We ran r2SCAN+rVV10 on the ligand transfer O* + Htfac → O-H* + tfac* (tfac = trifluoroacetylacetonate), which hands tfac to a top Zn atom (originally bonded to 3 O) on bare wurtzite ZnO(10-10) (1.34 nm² cell) (remark: the saddle covers only a later part of the step; the saddle may be that of another motion) and found that its O-Zn separation at the saddle point (bond formed in the reaction) is 3.26 angstrom, its H-O separation at the saddle point (bond formed in the reaction) is 0.99 angstrom, its H-O separation at the saddle point (bond broken in the reaction) is 2.32 angstrom and its lower bound on the imaginary frequency of the transition state is 38 1/cm.